Within r²SCAN, NiHI (space group P6_3/mmc, #194) (remark: doubtful: it includes the strain energy of another functional's geometry) is found to have a heat of formation of 0.02 eV atom⁻¹.
Within PBE, Li2Fe3TeO8 (space group P6_3mc, #186) (at a pressure of 4.5 GPa) is found to have an a-axis lattice constant of 5.838 angstrom, a lattice parameter c of 9.829 angstrom, a density of 5.004 g/cm3, an average nearest-neighbor distance of 1.928 angstrom, a minimum first-shell coordination distance d_min of O of 1.826 angstrom and a longest center-to-vertex distance in the O coordination polyhedron of 2.079 angstrom.